Simulation summary

Crystal, Space group, Case, Functional, Remark, Highest Γ-point phonon frequency [1/cm]
GaAl2Sb3, C2221, -, PBEsol, without LO-TO splitting, 328
PdNiAuIn, "Pmmm, orthorhombic", (001) plane strained biaxially by -3%, PBEsol, without LO-TO splitting, 225
TaNbW2Mo8, "P-1, triclinic", (100) plane strained biaxially by -1.2%, PBEsol, without LO-TO splitting, 279
InBiO4, Cmcm, -, MACE-MPA-0 (machine-learned potential), without LO-TO splitting, 620